DFT results

At the PBE level, rhombohedral CuGaF₄ (space group R3̄m) shows a formation enthalpy of -1.91 eV atom⁻¹. At the LDA level, trigonal CdMg₂Bi₂ (space group P3̄m1) shows a formation enthalpy of -0.06 eV atom⁻¹. According to TPSS, orthorhombic InCu₃O₂ (space group Pmma) (remark: doubtful: it includes the strain energy of another functional's geometry) has a formation enthalpy of -0.32 eV atom⁻¹. At the PBEsol level, monoclinic ZrPt₇Si₅Ge₃ (space group Pm) shows a formation enthalpy of -0.61 eV atom⁻¹. According to PBE, hexagonal NaYPd₁₀ (space group P6/mmm) has a formation enthalpy of -0.25 eV atom⁻¹. According to r²SCAN, Pd2InSb (space group Pmn21) has a formation enthalpy of -0.51 eV atom⁻¹. At the PBE level, trigonal ZrPtSSe₃ (space group P3m1) (remark: doubtful: it includes the strain energy of another functional's geometry) shows a formation enthalpy of -0.91 eV atom⁻¹. According to LDA, rhombohedral InSc₂AlSe₆ (space group R3) (remark: doubtful: it includes the strain energy of another functional's geometry) has a formation enthalpy of -1.16 eV atom⁻¹.